Within HSE06 (relaxed in HSE06), O interstitial in amorphous In-Ga-O (In:Ga = 1:5) (at a site where it rests at charge 0 as a peroxide ion, with O bonded to Ga at 1.86 Å, Ga at 2.35 Å, and O bonded to Ga at 2.04 Å, Ga at 2.19 Å, In at 2.32 Å) (remark: a learned potential made the glass; not checked against measurements, and a related check on crystals missed; one site in one model; includes a lasting rearrangement of the glass) is found to have an acceptor level (0/−1) below Ec of 0.95 eV, a double acceptor level (−1/−2) below Ec of 1.86 eV, a transition level (0/−2) above Ev of 1.92 eV, an acceptor level (0/−1) above Ev of 2.38 eV and a double acceptor level (−1/−2) above Ev of 1.46 eV.

Within DD-RSH-CAM, Ta on Ge's site in α-GeSe (Pnma) (remark: spin-orbit coupling matters here, and is left out; less sure for a partly filled d or f shell) is found to have an acceptor level (0/−1) below Ec of 0.23 eV.